* beta-Ga2O3, Ga-site vacancy complexed with a F-on-O substitution (VGa–FO), mean bond lengths 1.84 Å to the 4 O neighbours of the Ga site and 1.91 Å to the 3 Ga neighbours of the O site, net magnetization 1 μB at charge -1 and 0 μB at charge -2, metastable configuration of charge -1: HISS (remark: this method missed its lab check) (1-/2-) thermodynamic transition level above the valence band edge 2.17 eV, (1-/2-) thermodynamic transition level below the conduction band edge 3.22 eV
* w-AlN, S-on-N substitution complexed with a S-on-N substitution (SN–SN), ground-state configuration in each charge state: HSE06 (remark: its two charges lie on unlike sites or axes; not checked against measurements) (0/1-) thermodynamic transition level above the valence band edge 5.48 eV, dε(0/-1)/dP, referenced to the VBM 22 meV/GPa, d[EC − ε(0/-1)]/dP 22 meV/GPa
* sinoite (Si2N2O), N-site vacancy complexed with a B-on-Si substitution (VN–BSi), ground-state configuration in each charge state: r2SCAN (remark: the pair may not be bound; its two charges lie on unlike sites or axes; not checked against measurements) (0/2-) thermodynamic transition level above the valence band edge 4.62 eV, dε(0/-2)/dP, referenced to the VBM 50 meV/GPa, d[EC − ε(0/-2)]/dP 17 meV/GPa
* Si2CN4 (Aea2), vanadium-on-Si substitution: DD-RSH-CAM (remark: less sure for a partly filled d or f shell; this method missed its lab check) (1+/0) thermodynamic transition level above the valence band edge 1.48 eV, (1+/0) thermodynamic transition level below the conduction band edge 5.98 eV, (0/1-) thermodynamic transition level above the valence band edge 2.97 eV, (0/1-) thermodynamic transition level below the conduction band edge 4.49 eV
* ordered Ga0.75Al0.25P (P-43m), interstitial B atom (B_i), alloy with ordered site occupancies: HSE06 (remark: a lower state may be missing; a charge may not be stable; this method missed its lab check) (3+/1+) thermodynamic transition level above the valence band edge 0.20 eV, (3+/1+) thermodynamic transition level below the conduction band edge 2.08 eV
* ordered In0.5Al0.5P (P-4m2), Si-on-Al substitution (SiAl): HSE06 + a hydrogenic model with r2SCAN's band mass (remark: this method missed its lab check) (1+/0) thermodynamic transition level above the valence band edge 2.22 eV, (1+/0) thermodynamic transition level below the conduction band edge 0.05 eV
* ordered Ga0.875Al0.125As (F-43m), Ta-on-Ga substitution (TaGa), ordered alloy, Wyckoff position 4a, coordinated by 4 As at an average distance of 2.46 Å: HSE06 (remark: spin-orbit coupling matters here, and is left out; less sure for a partly filled d or f shell) (1+/0) thermodynamic transition level above the valence band edge 0.62 eV, (1+/0) thermodynamic transition level below the conduction band edge 0.86 eV
* hexagonal GaN, O-on-N substitution complexed with a Li-on-Ga substitution (ON–LiGa), M_tot = 1 μ_B at q = 0, M_tot = 0 μ_B at q = -1: DD-r2SCAN (0/1-) thermodynamic transition level above the valence band edge 1.01 eV, (0/1-) thermodynamic transition level below the conduction band edge 2.68 eV
* ordered In0.25Al0.75P (P-43m), interstitial Li atom (Li_i), alloy with ordered site occupancies: DD-RSH-CAM + a hydrogenic model with r2SCAN's band mass (remark: a lower state may be missing; this method missed its lab check) (1+/0) thermodynamic transition level above the valence band edge 2.47 eV, (1+/0) thermodynamic transition level below the conduction band edge 0.08 eV
* ordered Hf0.5Zr0.5O2 (Pc), interstitial H atom complexed with a C-on-O substitution (H_i–C_O), O site, 2 Hf + 1 Zr neighbours at a mean 2.11 Å, net moment 1 μB at charge +2 and 0 μB at charge +1, metastable form at charge +1: HISS (remark: it has rearranged away from the named sites; one charge is never the lowest (negative U); this method missed its lab check) (2+/1+) thermodynamic transition level above the valence band edge 2.96 eV, (2+/1+) thermodynamic transition level below the conduction band edge 3.53 eV
* diamond cubic Si, substitutional Zn dopant complexed with a substitutional Ga dopant (ZnSi–GaSi), M_tot = 1 μ_B at q = 0, M_tot = 0 μ_B at q = -1: HSE06 (0/1-) thermodynamic transition level above the valence band edge 0.22 eV, (0/1-) thermodynamic transition level below the conduction band edge 0.92 eV
* MgO (Fm-3m), Mn-on-Mg substitution (MnMg), M_tot = 4 μ_B at q = +1, M_tot = 5 μ_B at q = 0: HSE06 (1+/0) thermodynamic transition level above the valence band edge 2.66 eV, (1+/0) thermodynamic transition level below the conduction band edge 3.88 eV
* α-SnO (P4/nmm), vacancy of O, net spin 1 μB at charge +1 and 0 μB at charge 0: HSE06 (remark: one charge is never the lowest (negative U)) (1+/0) thermodynamic transition level above the valence band edge 0.21 eV, (1+/0) thermodynamic transition level below the conduction band edge 0.46 eV
* ordered PbZr0.5Ti0.5O3 (R3m), Mn-on-Ti substitution (MnTi): r2SCAN with HSE06 band edges (remark: less sure for a partly filled d or f shell; the host's gap is unsure; this method missed its lab check) (1-/2-) thermodynamic transition level above the valence band edge 2.48 eV, (1-/2-) thermodynamic transition level below the conduction band edge 1.39 eV
* cassiterite (SnO2), O-site vacancy complexed with a Zn-on-Sn substitution (VO–ZnSn), ground-state configuration in each charge state: HSEsol (remark: not checked against measurements) (2+/1+) thermodynamic transition level above the valence band edge 0.62 eV, dε(+2/+1)/dP, referenced to the VBM -2 meV/GPa, d[EC − ε(+2/+1)]/dP 56 meV/GPa
* galena (PbS), Pt-on-Pb substitution (PtPb): r2SCAN+rVV10 with HSE06 band edges (remark: spin-orbit coupling matters here, and is left out; less sure for a partly filled d or f shell; this method missed its lab check) (0/2-) thermodynamic transition level above the valence band edge 0.35 eV, (0/2-) thermodynamic transition level below the conduction band edge 0.45 eV
* isolated Si adatom on an unsupported 1T-PtSe2 monolayer: r2SCAN+rVV10+SOC (remark: the same atoms are lower as another defect; such values missed their lab check) (2+/1+) thermodynamic transition level above the valence band edge -0.91 eV, (2+/1+) thermodynamic transition level below the conduction band edge 2.30 eV, ε(+2/+1) vs. vacuum -6.66 eV, (1+/0) thermodynamic transition level above the valence band edge -0.25 eV, (1+/0) thermodynamic transition level below the conduction band edge 1.64 eV, ε(+1/0) vs. vacuum -6.00 eV
* monoclinic HfO2 (P21/c), F on O's site next to Ti on Hf's site, on the O site with 3 Hf neighbours at a mean 2.08 Å, net spin 0 μB at charge +1 and 1 μB at charge 0, in a metastable form at charge 0: HISS (remark: this method missed its lab check) (1+/0) thermodynamic transition level above the valence band edge 3.50 eV, (1+/0) thermodynamic transition level below the conduction band edge 3.08 eV
* α-quartz SiO2 (P3221), interstitial H atom complexed with a Zr-on-Si substitution (H_i–Zr_Si), M_tot = 0 μ_B at q = +1, M_tot = 1 μ_B at q = 0: r2SCAN (remark: one charge is never the lowest (negative U); this method missed its lab check) (1+/0) thermodynamic transition level above the valence band edge 4.68 eV, (1+/0) thermodynamic transition level below the conduction band edge 1.92 eV
* beta-Si3N4, Ti-on-Si substitution complexed with a C-on-Si substitution (TiSi–CSi), total magnetic moment 1 μB for q = +1 and 0 μB for q = 0, metastable configuration at q = 0: HISS (remark: this method missed its lab check) (1+/0) thermodynamic transition level above the valence band edge 1.68 eV, (1+/0) thermodynamic transition level below the conduction band edge 4.94 eV
* zinc-blende InP (F-43m), Pd on In's site, in its lowest form at each charge: DD-r2SCAN (remark: the same atoms are lower as another defect; the spin is unsure) (1+/0) thermodynamic transition level above the valence band edge 0.14 eV, dε(+1/0)/dP, referenced to the VBM 1 meV/GPa, d[EC − ε(+1/0)]/dP 87 meV/GPa
* H interstitial inside the layer of free-standing monolayer 1T-ZrSe2: rev-vdW-DF2 (remark: depends on the cell's size; the same atoms are lower as another defect; one charge is never the lowest in HSE06 (negative U); such values missed their lab check) (1+/0) thermodynamic transition level above the valence band edge -0.11 eV, (1+/0) thermodynamic transition level below the conduction band edge 0.57 eV, ε(+1/0) vs. vacuum -5.87 eV
* rhombohedral BaTiO3, Rh-on-Ti substitution (RhTi): DD-RSH-CAM (remark: less sure for a partly filled d or f shell; a charge may not be stable) (1+/0) thermodynamic transition level above the valence band edge 1.56 eV, (1+/0) thermodynamic transition level below the conduction band edge 3.64 eV, (0/1-) thermodynamic transition level above the valence band edge 1.78 eV, (0/1-) thermodynamic transition level below the conduction band edge 3.41 eV
* zinc blende GaAs, interstitial Rh atom (Rh_i), M_tot = 2 μ_B at q = +1, M_tot = 1 μ_B at q = 0: HSE06 (1+/0) thermodynamic transition level above the valence band edge 0.78 eV, (1+/0) thermodynamic transition level below the conduction band edge 0.57 eV
* baddeleyite (ZrO2), Ba-on-Zr substitution (BaZr), M_tot = 1 μ_B at q = -1, M_tot = 0 μ_B at q = -2: HISS (remark: one charge is never the lowest (negative U); this method missed its lab check) (1-/2-) thermodynamic transition level above the valence band edge 1.94 eV, (1-/2-) thermodynamic transition level below the conduction band edge 4.20 eV